First-principles data

* gas-phase dissociative electron attachment e⁻ + YH(NMe2)2 → YH(NMe2)⁻ + NMe2: PBE0-D3(BJ)//ωB97X-D3(BJ) (remark: not checked against measurements) thermodynamic energy threshold E_thr at 0 K 2.88 eV
* gas-phase dissociative ionization e⁻ + PCl2(hmds) → PCl(hmds) + Cl⁺ + 2 e⁻, hmds: bis(trimethylsilyl)amido: r2SCAN-D4//ωB97X-D3(BJ) (remark: not checked against measurements) thermodynamic energy threshold E_thr at 0 K 16.34 eV
* the gas-phase dissociative ionization e⁻ + Co(EtCp)F → CoF + EtCp⁺ + 2 e⁻: r2SCAN-D4//ωB97X-D3(BJ) (remark: not checked against measurements; a ground state's spin is unsure) thermodynamic energy threshold E_thr at 0 K 11.30 eV
* gas-phase dissociative ionization e⁻ + AsH(NEt2)2 → AsH(NEt2)⁺ + NEt2 + 2 e⁻: ωB97M-V//ωB97X-D3(BJ) (remark: not checked against measurements) thermodynamic energy threshold E_thr at 0 K 8.80 eV